| compound | system | functional | remark | result |
|---|---|---|---|---|
| HCHO* → CH2* + O* on Ru(0001) precovered with 2.0 CH2CHCHCH2/nm² | slab cell with a surface area of 1.02 nm² | harmonic transition-state theory on optB88-vdW//rev-vdW-DF2 | the same calculation in rev-vdW-DF2 missed its lab check on clean surfaces' barriers | lg(k_fwd/s⁻¹) at 200 °C 3.5; lg(k_fwd/s⁻¹) at 300 °C 5.3; lg(k_fwd/s⁻¹) at 400 °C 6.5; log10 kb (s⁻¹ per site, unit coverages) at 300 °C -2.8 |
| CHCHCCCH* dissociation into C2H2* and CHCC* on the Co/Si-terminated CoSi2(110) surface | - | harmonic transition-state theory on r²SCAN+rVV10//rev-vdW-DF2 | the same calculation in rev-vdW-DF2 missed its lab check on barriers; the surface itself rearranges | lg(k_fwd/s⁻¹) at 200 °C -0.5; lg(k_fwd/s⁻¹) at 300 °C 2.0; lg(k_fwd/s⁻¹) at 400 °C 3.7 |